DFT results

monoclinic IGZO (InGaZnO₄) (P2/m, no. 10), N_O-Va_In pair, Ga and Zn ordered in rows, charge -1, spin 1/2, on the In site with 6 O at a mean 2.19 Å and the O site with 1 Ga and 3 In at a mean 2.15 Å, about C1 symmetry, nucleus: Ga with 4 O at 1.83 to 2.09 Å and 1 N at 2.00 Å, 2.0 Å from the atom with the most spin | PBEsol on HSE06 geometries (remark: this charge is never the stable one; the isotropic part lacks core polarization) | isotropic hyperfine parameter a(⁶⁹Ga) -63.2 MHz | ⁶⁹Ga anisotropic hyperfine parameter b (A∥ = a + 2b) 2.69 MHz
wurtzite gallium nitride, point defect Pt_Ga, charge +2, spin 1/2, about Cs symmetry, nucleus: Ga with 4 N at 1.92 to 1.97 Å, 3.29 Å from the atom with the most spin, mean of 2 alike | r2SCAN on HSE06 geometries (remark: rough, as it's sensitive to the k-mesh; the isotropic part lacks core polarization; in a test radical the isotropic part was over 25% off the all-electron value) | isotropic hyperfine parameter a(⁶⁹Ga) -9.88 MHz | ⁶⁹Ga anisotropic hyperfine parameter b (A∥ = a + 2b) 4.15 MHz
monoclinic gallium(III) oxide, point defect Ag_Ga, charge -1, spin 1/2, on the Ga site with 6 O at a mean 2.00 Å, about C1 symmetry, nucleus: Ga with 4 O at 1.81 to 1.87 Å, 3.29 Å from the atom with the most spin | r2SCAN on HSE06 geometries (remark: the isotropic part lacks core polarization; in a test radical the isotropic part was over 25% off the all-electron value) | isotropic hyperfine parameter a(⁶⁹Ga) -14.3 MHz | ⁶⁹Ga anisotropic hyperfine parameter b (A∥ = a + 2b) 1.34 MHz
3C-gallium phosphide, N_P-O_P pair, charge 0, spin 1/2, about Cs symmetry, nucleus: Ga with 4 P at 2.36 Å, 3.89 Å from the atom with the most spin, mean of 2 alike | PBEsol on HSE06 geometries (remark: the isotropic part lacks core polarization) | isotropic hyperfine parameter a(⁶⁹Ga) 74.5 MHz | ⁶⁹Ga anisotropic hyperfine parameter b (A∥ = a + 2b) 4.12 MHz